DFT results

CsNO₂ (C2, monoclinic) was studied in HSE06, where its mean atomic volume equals 26 Å3/atom.

ZrOSe (P4/nmm) was studied in PBEsol, where its elastic modulus C33 equals 237.4 GPa, its elastic modulus C44 equals 97.06 GPa, its ν_VRH equals 0.272, its polycrystalline longitudinal sound velocity equals 6.247 km s⁻¹, its transverse sound velocity vt of the polycrystalline aggregate equals 3.495 km s⁻¹ and its elastic Debye temperature θD equals 473.6 K.